Simulation summary

PET-OMAD-S (machine-learned potential) predicts that TiTaCSi in R3m has a volume per atom of 13 Å³ per atom.
PBEsol gives ordered Cd<sub>0.4</sub>Zn<sub>0.6</sub>S in No. 160 (-3% (11-20) biaxial strain) a volume per atom of 21 Å³ per atom.
SevenNet-l3i5 (machine-learned potential) gives PbGe in No. 216 a volume per atom of 34 Å³ per atom.
r²SCAN+rVV10 gives PbSnCl<sub>4</sub> in No. 166 a volume per atom of 29 Å³ per atom.
MACE-MPA-0 (machine-learned potential) predicts that ZnTiMoO6 in Cm has a volume per atom of 12 Å³ per atom.
PBEsol predicts that KAsCO in No. 160 has a volume per atom of 28 Å³ per atom.
PBEsol gives Mn<sub>2</sub>RuNbO<sub>6</sub> in No. 146 (remark: not the ground state) a volume per atom of 11 Å³ per atom.
rigid-ion Morse (force field) predicts that Mg<sub>3</sub>Zn<sub>4</sub>O<sub>7</sub> in No. 160 (ordered, space group R3m, 43% unlike pairs) has a volume per atom of 12 Å³ per atom.